1. C$_{2}$Cl$_{3}$N in P2$_{1}$/c, at 1.5 gigapascals: r²SCAN+D3(BJ)-ATM volume 18.7 A^3/atom
2. Pd$_{2}$TeSe$_{6}$ in P$\bar{3}$1m: optB88-vdW formation energy from the elements -0.16 eV/atom
3. AgPS in Pnma, +4.5% shear strain between [010] and [100]: TM strain energy -0.796 meV atom⁻¹, stress in shear -0.192 GPa
4. Ag2HfSSe2 in C2/m: HSE06 computed band gap 1.65 eV